Calculated properties

A Ga atom (bonded to 5 O; 3.93 Å from the defect) at an O vacancy (charge 0; the missing O was bonded to 2 In, 1 Ga and 1 Zn; nearest metals Zn at 1.4 Å, In at 2.3 Å, In at 2.4 Å, Ga at 2.4 Å and Zn at 3.5 Å) in amorphous InGaZnO_x (In/Ga/Zn molar ratio 2/1/1) was studied in LAK on r2SCAN geometries (remark: such values missed their lab check; a learned potential made the glass; it may ionize in a larger cell), where its ⁷¹Ga C_Q equals 13.0 MHz.
Sn-site Au in romarchite (SnO) was studied in HSE06 (remark: this method missed its lab check), where its highest stable charge state equals 0.00 e and its lowest stable charge state equals -1 e.